bare (0001) surface of α-Al2O3, etch step COF2(g) → COF (on 1 Al and 1 O) + F (on 1 Al), with the surface's Al-Al, Al-O and Al-O parted (COF2 breaking its C-F bond), simulation cell of 1.37 nm²
functional: r2SCAN+rVV10
ZPE correction to E_a (adsorbed state → TS): -0.05 eV
transition-state ZPVE relative to that of the separated reactants: 0.00 eV
zero-point energy correction to the adsorption energy prior to reaction: 0.05 eV
ZPE correction to the reaction energy (separated reactants → product): 0.04 eV

TiO2 (anatase, clean (101) surface), reaction Ti(OiPr)4 → Ti(OiPr)3* + OiPr* (dissociative adsorption), A = 1.16 nm² per surface cell
functional: r2SCAN+rVV10
remark: crowded by its periodic images; the saddle covers only a later part of the step
zero-point vibrational energy (ZPVE) correction to the barrier height, measured from the adsorbed state: -0.04 eV
change in the transition-state energy on including ZPE, versus separated reactants: -0.04 eV

otherwise H-covered Si(001)-2×1, reaction AsHC(CH3)3* → AsH2* + CH2C(CH3)2(g) (β-hydride elimination; the group's β H atom goes to the As atom that bore the alkyl) at the two atoms of one dimer (Si-AsHC(CH3)3 and Si-H), 2.36 nm² cell
functional: r2SCAN+rVV10
remark: a structure isn't fully relaxed; the saddle may be that of another motion
zero-point energy difference between transition state and initial state: -0.23 eV

β-Si3N4(0001) (F: 6.0 nm⁻², NH: 6.0 nm⁻²), etch step (*N)SiF3 + H2O(g) → *NH + SiF3(OH)(g) (H2O breaking the last Si-N back bond; once the site has reacted with 2 HF), simulation cell of 1.50 nm²
functional: r2SCAN+rVV10
ZPE correction to E_a (adsorbed state → TS): -0.06 eV
transition-state ZPVE relative to that of the separated reactants: 0.00 eV
zero-point energy correction to the adsorption energy prior to reaction: 0.07 eV
ZPE contribution to the overall reaction energy (reactants and products both separated): 0.05 eV

amorphous SiO2 with 4.1 F per nm², etch step (*O)SiF3 + HF(g) + H2O(g) → *OH + H2O(g) + SiF4(g) (HF breaking the last Si-O back bond, with H2O as the proton's relay; once the site has reacted with 1 HF), at the Si that starts bonded to F at 1.56, F at 1.57, F at 1.57 and O at 1.61 Å, whose 1.61 Å bond breaks, 1.45 nm² cell
functional: r2SCAN+rVV10
remark: one patch of a glass that a learned potential made; one site of one small amorphous model; the saddle may be that of another motion; the surface is metastable, as it has a lower form
ZPE correction to E_a (adsorbed state → TS): 0.00 eV
transition-state ZPVE relative to that of the separated reactants: 0.18 eV

F-terminated bixbyite In2O3(111) (3.4 F nm⁻²), ligand transfer F* + Si(CH3)3(NMe2) → NMe2* + SiF(CH3)3, which hands NMe2 to a top In atom (originally bonded to 3 O and 3 F), surface area of 1.78 nm² per cell
functional: r2SCAN+rVV10
remark: the reagent may bind far more strongly at the surface's O
ΔZPE of activation from the adsorbed state: -0.01 eV
ZPE correction to the adsorption energy before reaction: 0 eV

(110)-oriented MgF2 surface, ligand transfer F* + SiCl4 → Cl* + SiFCl3, which hands Cl to a top Mg atom (originally bonded to 5 F), surface area of 1.58 nm² per cell
functional: r2SCAN+rVV10
ΔZPE of activation from the adsorbed state: -0.02 eV
difference in zero-point vibrational energy between the transition state and the separated reactants: -0.02 eV
ZPE correction to the adsorption energy before reaction: 0 eV

hydrogen-terminated germanium (111) with one Ge-H bond per top-layer atom, etch step (*Ge)2GeF2 + H2O(g) → (*Ge)GeF2(OH) + *GeH (H2O breaking the Ge-Ge back bond; once the site has reacted with 1 HF), simulation cell of 1.25 nm²
functional: r2SCAN+rVV10
ZPE correction to E_a (adsorbed state → TS): -0.13 eV
transition-state ZPVE relative to that of the separated reactants: -0.05 eV
zero-point energy correction to the adsorption energy prior to reaction: 0.07 eV
ZPE correction to the reaction energy (separated reactants → product): -0.01 eV

H-covered AlN(000-1), reaction GaCH3(g) + H* → GaH(CH3)* (insertion in a surface bond) at a surface N atom, H on three top atoms in four, 1.00 nm² cell
functional: r2SCAN+rVV10
zero-point vibrational energy (ZPVE) correction to the barrier height, measured from the adsorbed state: -0.15 eV
change in the transition-state energy on including ZPE, versus separated reactants: -0.10 eV
ZPE correction to the adsorption energy of the unreacted adsorbed state: 0.06 eV
zero-point energy correction to the reaction energy from the separated reactants to the product: -0.01 eV

(2×1)-reconstructed Si0.5Ge0.5(100) surface with each dimer atom terminated by one hydrogen atom, etch step (*Ge)(*Si)GeF2 + HF(g) + H2O(g) → (*Si)GeF3 + *GeH + H2O(g) (HF breaking the Ge-Ge back bond, with H2O as the proton's relay; once the site has reacted with 1 HF), Ge site (starting bonds F 1.75, F 1.77, Si 2.39, Ge 2.42 Å) whose 2.42 Å bond is broken, cell area 1.22 nm²
functional: r2SCAN+rVV10
remark: one random arrangement of the alloy
ZPE correction to E_a (adsorbed state → TS): -0.10 eV
transition-state ZPVE relative to that of the separated reactants: 0.07 eV
zero-point energy correction to the co-adsorption energy of the two reactant molecules: 0.18 eV
ZPE contribution to the overall reaction energy (reactants and products both separated): 0.01 eV

TiN(100) surface, no adsorbates or surface termination groups, reaction Ta(NMe2)5 → Ta(NMe2)4* + NMe2* (dissociative adsorption), A = 1.16 nm² per surface cell
functional: r2SCAN+rVV10
remark: crowded by its periodic images; its electronic state is in doubt
zero-point vibrational energy (ZPVE) correction to the barrier height, measured from the adsorbed state: -0.03 eV
change in the transition-state energy on including ZPE, versus separated reactants: -0.07 eV

diamond(100)-(2×1), with one H on each dimer atom, etch step (*C)2(*CH)CH + CF3(g) → (*C)2(*CH)C• + CHF3(g) (CF3• taking H), simulation cell of 1.01 nm²
functional: r2SCAN+rVV10
ZPE correction to E_a (adsorbed state → TS): -0.16 eV
transition-state ZPVE relative to that of the separated reactants: -0.15 eV
zero-point energy correction to the adsorption energy prior to reaction: 0.01 eV
ZPE contribution to the overall reaction energy (reactants and products both separated): 0.01 eV